First-principles data

RPBE//rev-vdW-DF2 gives MoO2Br2(ads) → MoO2Br(ads) + Br(ads) on Mo(321) at a Br precoverage of 6.3 nm⁻² (1.11 nm² cell) (remark: the saddle has no imaginary mode on a rigid slab; the layer rearranges into a higher form than its reference, and a lower one may exist; the clean surface's value is doubtful) a change in apparent activation energy relative to the clean surface, both measured from the gas phase of 3.83 eV. PBEsol on HSE06 geometries predicts that the B–S complex (B(Si)–S(O)) in alpha-quartz SiO2 (charge +2, spin 1/2, about C1 symmetry, nucleus: O with 2 Si at 1.62 Å, 2.83 Å from the atom with the most spin) has a ¹⁷O isotropic hyperfine coupling constant of -13.7 MHz, a ¹⁷O anisotropic HFCC A_aniso (A∥ = A_iso + 2A_aniso) of -5.88 MHz, an electric quadrupole interaction constant eQV_zz/h of O-17 of -4.83 MHz and a spin-up minus spin-down electron count in the atom's Voronoi cell of 0.040 electrons. GGA-PBEsol gives the band of the bend of OH bonded to Ga (the higher in wavenumber of 2 such; one mode per cell) at the reacting site before the step O-ZrCl3* + H2O → O-ZrCl2(OH)* + HCl (earlier: ZrCl4 binds at O-H and loses Cl as HCl) on amorphous InGaZnO4 with 6.9 OH per nm² (1.2 nm² cell) (remark: not checked against measurements; one small patch, and a learned potential made the glass; other bonds also changed, which the equation doesn't show; rough, from few k-points) an infrared intensity per cell, sum of the two in-plane polarizations of 110 km/mol. HSE06+rVV10 on r2SCAN+rVV10 geometries predicts that one Hf atom on free-standing monolayer 1H-MoS2 with O substituting both S atoms of one column (where it lands, in a periodic sheet of 81 atoms) has an ε_HOMO relative to E_vac on the atom's side of -5.72 eV and a lowest unoccupied molecular orbital (LUMO) energy with respect to the vacuum on the atom's side of the sheet of -4.01 eV. PBEsol on HSE06 geometries predicts that the P–Si complex (P(In)–Si(In)) in cubic InP (space group F-43m, #216) (charge +2, spin 1/2, about Cs symmetry, nucleus: P with 1 Si at 2.29 Å and 3 In at 2.62 Å, 3.78 Å from the atom with the most spin) has a spin-up minus spin-down electron count in the atom's Voronoi cell of 0.033 electrons. r²SCAN predicts that an O atom (bonded to 3 Ga; 2.83 Å from the defect) at an O vacancy (charge 0; the missing O was bonded to 2 Ga and 1 Zn; nearest metals Zn at 1.5 Å, Ga at 1.6 Å, Ga at 1.8 Å, Ga at 3.1 Å and Ga at 3.3 Å) in amorphous Ga-Zn oxide (Ga:Zn = 2:1) (remark: not checked against measurements; a learned potential made the glass; with the core hole its sign may differ) has an initial-state oxygen 1s core-electron binding energy minus its mean value in the film without defects of 0.07 eV and an initial-state oxygen 1s core-electron binding energy minus that of the same atom without the defect of -0.28 eV. HSE06 on r2SCAN+rVV10 geometries gives Er-substituted m-phase Hf0.5Zr0.5O2 (P21/c) with an Er cation fraction of 6.25% and a compensating O-vacancy fraction of 1.56% (clamped to the polar phase's (001) plane at +2% biaxial strain, in its own lowest orientation, one quasi-random Hf15Zr15Er2O63 cell) (remark: not checked against measurements) a ΔE vs. polar Pca21 film of -88.6 meV per formula unit. HSE06 on r2SCAN+rVV10 geometries gives silicon and titanium co-doped HfO2, antipolar orthorhombic phase (Pbca), at 3.12% and 3.12% of cation sites, respectively (stress-free, one quasi-random Hf30SiTiO64 cell) (remark: not checked against measurements) a calculated energy gap (counting any defect levels) of 4.6 eV. optB88-vdW//rev-vdW-DF2 gives the reaction ZrBr4(g) + 13/6 [AlCl3]2(g) + 13/2 H2(g) → ZrAl3(s) + 4/3 AlBr3(g) + 13 HCl(g) (remark: this method missed its lab check, putting depositions too far uphill) an electronic reaction energy ΔEr of 16.54 eV, a ΔrG at 200 °C, pi = 1 bar for every gas of 13.19 eV, a ΔrG at 300 °C, pi = 1 bar for every gas of 12.50 eV and a ΔrG at 400 °C, pi = 1 bar for every gas of 11.83 eV. r²SCAN gives an O atom (bonded to 1 In and 3 Zn; 3.47 Å from the defect) at an O vacancy (charge +2; the missing O was bonded to 3 In and 1 Zn; nearest metals In at 2.3 Å, In at 2.4 Å, In at 2.7 Å, Zn at 2.8 Å and Zn at 3.2 Å) in amorphous indium zinc oxide with an atomic In:Zn ratio of 1:5 (remark: not checked against measurements; a learned potential made the glass; without the cell's charged background, about 0.2 eV higher per unit of positive charge; with the core hole its sign may differ) an initial-state oxygen 1s core-electron binding energy minus its mean value in the film without defects of 0.35 eV and an initial-state oxygen 1s core-electron binding energy minus that of the same atom without the defect of 0.27 eV. LAK on r2SCAN geometries gives a Ga atom (neighbours O at 1.86, 1.87, 1.93, 1.95 and 2.17 Å; nearest metal Ga at 2.86 Å; 4.17 Å from the defect) at an O vacancy with one H 2.1 Å away (charge 0; as H on metal; the missing O was bonded to 3 Ga; the metals nearest to the vacant site are Ga at 1.7 Å, Ga at 2.2 Å, Ga at 2.4 Å, Ga at 3.2 Å and Ga at 3.4 Å) in amorphous indium gallium oxide with an atomic In:Ga ratio of 1:5 (remark: not checked against measurements; a learned potential made the glass; the isotropic part lacks core polarization; this form is never the stable one in HSE06) an isotropic hyperfine coupling a_iso of gallium-69 of 36.6 MHz, a ⁶⁹Ga principal hyperfine coupling (smallest in magnitude) of 34.9 MHz, a gallium-69 principal hyperfine parameter A of intermediate magnitude of 35.5 MHz and a largest-magnitude principal component of the gallium-69 hyperfine interaction of 39.4 MHz. rev-vdW-DF2//r2SCAN+rVV10 gives the reaction Ge(HCOO)* + HCOOH(g) → Ge(HCOO)2* + H* (on O) at a top Ge atom (originally bonded to 5 O) on (110)-oriented rutile GeO2 with a bare surface (1.43 nm² cell) (remark: not checked against measurements; a state may be metastable; sensitive to the slab's thickness) a reaction energy ΔE for taking up the ligand of -0.03 eV. ωB97X-D3(BJ) predicts that the TS of the ligand exchange TiBr4(g) + Ga(CH3)3(g) → Ti(CH3)Br3(g) + Ga(CH3)2Br(g) (singlet path, step 2 of 2) has a gallium–bromine distance for the bond that the reaction forms of 2.39 Å and a MBO of the Ga–Br bond that forms in the reaction of 0.71. binary-encounter-Bethe (BEB) theory on G0W0 levels//ωB97X-D3(BJ) gives gaseous La(SH)2 (name: bis(sulfanyl)lanthanum) (remark: not checked against measurements) a total ionisation cross section σ_ion for 8 eV electrons of 0.900 Å², a total ionisation cross section σ_ion for 10 eV electrons of 2.00 Å², a total ionisation cross section σ_ion for 12 eV electrons of 4.14 Å², a total ionisation cross section σ_ion for 15 eV electrons of 7.07 Å², a total ionisation cross section σ_ion for 20 eV electrons of 10.7 Å² and a total ionisation cross section σ_ion for 30 eV electrons of 14.6 Å². ωB97M-V//ωB97X-D3(BJ) gives the protonolysis reaction Ta(CH3)3Cl2(g) + CH3CH2OH(g) → Ta(CH3CH2O)(CH3)2Cl2(g) + CH4(g) an Eckart tunneling coefficient of the highest-lying transition state at 100 °C of 2.8, an Eckart tunneling coefficient of the highest-lying transition state at 200 °C of 1.9, an Eckart tunneling coefficient of the highest-lying transition state at 300 °C of 1.5 and an Eckart tunneling coefficient of the highest-lying transition state at 400 °C of 1.4. r2SCAN molecular dynamics predicts that the recoil ejection of Cu from the surface of surface obtained by adding 9.1 O atoms per nm² to bare Cu(111) (kick along the outward normal to the Cu atom, which has 6 Cu-Cu and 2 Cu-O bonds to the surface and lies 0.75 Å below the highest atom, 0.66 nm² cell at 0 K, one trajectory after a recoil of 7.825 eV) (remark: may be off, as the trajectory didn't conserve energy well) has a restoring force on Cu at 10.52 fs of 2.55 eV/Å, a restoring force on Cu at 22.64 fs of 2.15 eV/Å, a restoring force on Cu at 36.05 fs of 2.37 eV/Å, a restoring force on Cu at 48.67 fs of 2.16 eV/Å, a restoring force on Cu at 66.07 fs of 1.84 eV/Å and a restoring force on Cu at 87.07 fs of 0.98 eV/Å. r²SCAN gives RhAl (space group Pm-3m) a mean net Bader charge per Rh atom of -2.15 e and a mean net Bader charge per Al atom of 2.15 e. ωB97M-V//ωB97X-D3(BJ) predicts that the reactant complex of the gas-phase protolysis Hf(N(CH3)2)3Cp + N2H4 → Hf(N(CH3)2)3(NH2NH) + CpH (singlet) (remark: not checked against measurements) has a ΔH_298 with respect to the isolated reactants of -43.3 kJ mol⁻¹. r2SCAN+rVV10 gives a free-standing (111) film of 6 cation layers cut from polar orthorhombic (Pca21) Hf0.5Zr0.5O2 (polar axis c, Hf and Zr in alternate planes, with 1 × (OH⁻ added on the positive face and H⁺ added on the negative face), doped with 1 Ti for Hf per 45 Å² cell, dopants in the outermost cation layer at the polarization's positive face) (remark: this method missed its lab check) an energy change on moving Ti from the slab centre to this site (negative if favourable) of -0.389 eV per Ti. r²SCAN predicts that N on As's site with added H near the interface of Al2O3 on As-terminated In0.5Ga0.5As(001) (3.8 Å into the In0.5Ga0.5As from interface 1, the upper As-terminated (001) face of In0.5Ga0.5As against Al2O3) (remark: one site in one model; not checked against measurements) has a binding energy of H referenced to interstitial H (9.1 Å into In0.5Ga0.5As), Fermi energy at the VBM of In0.5Ga0.5As, positive = bound of 1.47 eV, an Eb (positive = bound) vs. H_i at 9.1 Å depth in In0.5Ga0.5As, EF = (EV + EC)/2 of In0.5Ga0.5As of 1.47 eV and a binding energy (bound if positive) versus interstitial H at a depth of 9.1 Å in In0.5Ga0.5As, Fermi energy at the CBM of In0.5Ga0.5As of 1.47 eV. r2SCAN+rVV10//rev-vdW-DF2 gives the reaction Ir(MeCp)(cod)* → Ir(MeCp)* + cod* on Ir(211) precovered with 7.7 O per nm² (1.82 nm² cell, cod: 1,5-cyclooctadiene) (remark: the same calculation in rev-vdW-DF2 missed its lab check on clean surfaces' barriers; DFT didn't follow the whole path; it binds differently on the clean surface; the clean surface's value is doubtful) a change in apparent activation energy relative to the clean surface, both measured from the gas phase of 2.71 eV. HSE gives an O dangling bond (backed by one Si) with Cl in place of the O near the interface of SiO2 on Si(001) (model 2) (3.8 Å into the amorphous SiO2 from interface 2) (remark: one site in one model; its depth differs with its charge; not checked against measurements) an energy of the passivation reaction with Cl2 and O2 molecules as atom reservoirs, Fermi level at the mid-gap of Si, exothermic < 0 of -0.12 eV. PBEsol on HSE06 geometries predicts that Al on Ga's site next to Mn on Ga's site in wurtzite GaN (space group P63mc) (charge +1, spin 3/2, about C1 symmetry, nucleus: N with 1 Mn at 1.88 Å and 3 Ga at 2.00 to 2.01 Å, 1.88 Å from the atom with the most spin) has an isotropic ¹⁴N hfcc of -1.98 MHz, an axial part b of the ¹⁴N hyperfine interaction (A∥ = a_iso + 2b) of -1.37 MHz, a ¹⁴N quadrupole coupling constant e²qQ/h of 0.88 MHz and a spin-up minus spin-down electron count in the atom's Voronoi cell of -0.001 electrons. RPBE on rescaled r2SCAN geometries predicts that an excess argon atom in a-Ta36Si14N50 (in one cell, at the most stable site, with nearby atoms N 2.55, N 2.57, N 2.80, N 2.81, Si 2.82, N 2.85, Si 2.89, Ta 3.05, Ta 3.14, Ta 3.25, Ta 3.41, Ta 3.55, Ta 3.74, Ta 3.88 Å away, without zero-point energy) (remark: not checked against measurements; a learned potential made the glass) has a minimum solution energy per Ar atom, referenced to gaseous Ar of 3.62 eV. rev-vdW-DF2 gives the reaction MoH2Cp2* → MoH2(cyclo[CCHCHCHCH])(Cp)* + H* on Si-terminated tetragonal MoSi2(112) precovered with 19.4 Mo per nm² (1.65 nm² cell) (remark: this method missed its lab check on clean surfaces' barriers; the clean surface's value is doubtful; it binds differently on the clean surface) a change in apparent activation energy relative to the clean surface, both measured from the gas phase of -3.97 eV. transition-state theory with Eckart tunneling on PBE0-D3(BJ)//ωB97X-D3(BJ) gives the gas-phase Pt(CH3)2(cod) + PH3 oxidative addition yielding PtH(CH3)2(PH2)(cod) (cod: 1,5-cyclooctadiene) (remark: the same calculation in ωB97M-V missed its lab check on rates; may be far slower at low pressure) a log₁₀ of the rate coefficient in cm³ molecule⁻¹ s⁻¹ at 100 °C in the high-pressure limit of -25.8, a log₁₀ of the rate coefficient in cm³ molecule⁻¹ s⁻¹ at 200 °C in the high-pressure limit of -23.4, a log₁₀ of the rate coefficient in cm³ molecule⁻¹ s⁻¹ at 300 °C in the high-pressure limit of -21.8 and a log₁₀ of the rate coefficient in cm³ molecule⁻¹ s⁻¹ at 400 °C in the high-pressure limit of -20.6. PBEsol on r2SCAN geometries gives an extra Ga atom in amorphous Al3O3N (charge +3, Fermi level at mid-gap, mean over cells' lowest sites) (remark: not checked against measurements; a learned potential made the glass) a dissolution energy relative to bulk Ga of 1.72 eV and a solution energy relative to a free Ga atom of -1.34 eV. HSE06-D3(BJ)//r2SCAN+rVV10 gives the reaction Ga(CF3COO)2* + F* + CF3COOH(g) → Ga(CF3COO)3* + HF(g) at a top Ga atom (originally bonded to 3 F and 2 O) on F-terminated β-Ga2O3(010) (11.6 F/nm²) (1.37 nm² cell) (remark: not checked against measurements; a state may be metastable; the surface is metastable, as it has a lower form) a reaction energy ΔE for taking up the ligand of 0.41 eV. r2SCAN + T-matrix and Boltzmann transport predicts that Cr on Ga's site in zinc-blende GaAs (space group F-43m) (neutral, 3 unpaired electrons, 1e20 defects/cm³) (remark: this method missed its lab check; leaves out scattering by the defect's spin or reorientation; rough, as its electronic state depends on the k-points) has a lattice thermal conductivity κL at room temperature in the mass-only approximation for defect scattering of 41.2 W/m·K and a lattice thermal conductivity at room temperature with defect scattering from force-constant changes only of 17.2 W/m·K. r2SCAN+rVV10 gives the reaction GeH3(g) + H* → GeH4(g) (abstraction by a radical) at a surface Ge atom next to Si on (001)-oriented silicon with a chemisorbed hydrogen adlayer (2×1 reconstruction) (2.36 nm² cell) a TS bond length of the new Ge-H bond of 2.49 Å and a saddle-point distance R(Ge···H) of the bond broken in the reaction of 1.56 Å. ωB97M-V/SMD//B3LYP-D4 gives the first transition state for breaking the Si-N bond of the cluster Si(NH2)2(OH)-NHSiH3 (modelling silicon nitride) by acid hydrolysis with H3O⁺ in water (6 further explicit waters, etchant at 1 mol/L, associative path; at this point: Si-O forms) a Wiberg bond index of the Si–N bond to the leaving group of 0.78, a charge of the central Si in Knizia's intrinsic atomic orbital scheme of 1.79 e, an IAO charge q(N) of the leaving atom of -1.20 e and a forming-bond Si–O Wiberg index of 0.19. LAK on r2SCAN geometries gives an O atom (bonded to 2 Ga and 2 Zn at 1.83 to 2.11 Å) in amorphous oxide with a metal composition of In:Ga:Zn = 1:3:2 (defect-free, quenched sample 6) (remark: such values missed their lab check; a learned potential made the glass) a ¹⁷O quadrupole coupling constant (C_Q) of 3.87 MHz.